crystal, space group, system, functional, remark, result
Cu12Ga3Al, Im-3m, -, r²SCAN, -, formation energy from the elements -0.12 eV/atom
YbTi8O6, C2/m, (105) surface, r²SCAN, -, specific surface energy 1.62 J m-2
N4Pr2TaTb, C2/c, -, RPBE, -, DFT-RPBE adsorption energy E_ads of N 0.27 eV
CdGe2Li4S4Te3, C2, -, r²SCAN+rVV10, -, formation energy from the elements -0.83 eV/atom
O48SSi22Tc, C2, -, r²SCAN, the magnetic order is undecided, maximum atomic magnetic moment μ_max 1.48 μB; μ0M 0.04 T; energy of the lowest non-ferromagnetic order relative to the ferromagnetic state 0.0 meV per magnetic atom
Ac6BaSb4SeTe2, I4/mmm, -, r²SCAN+rVV10, -, modulus of rigidity (G) 29 GPa; E-modulus 74 GPa
Co3Ir5, Amm2, -, r²SCAN, -, density ρ 17.91 g/cm^3; cohesive energy (E_coh) 6.18 eV/atom; total density of states (TDOS) at EF 0.909 per eV per atom
AlIrO8Ta2(100) slab, P-421m, -, r²SCAN, -, specific surface energy 1.53 J m-2
AgAuSe, C2/m, -, HSE06, -, computed band gap 1.23 eV
ZnInGaSnAs2P2, P1, -, r²SCAN+rVV10, -, average volume per atom 23.7 Å³/atom
LaOSbZn, P4/nmm, -, HSE06, -, computed band gap 0.57 eV
C2NbTi, I41/amd, -, r²SCAN, -, net spin moment 0.00 μB per atom
As4CdLi2O12, R-3, -, r²SCAN+rVV10, -, formation energy from the elements -1.63 eV/atom
In3SbSe3, Pm, -, r²SCAN+rVV10, -, hydrogenic donor ionization energy ED 13.3 meV; effective donor Bohr radius aD 44.3 Å; static relative permittivity εr screening a point charge 12.3
Ba8Ru4TaW3O24, Pm-3m, -, r²SCAN, -, computed band gap 0.00 eV
F12K8MgO3TaTl3, I4mm, -, r²SCAN, -, bulk modulus K 47 GPa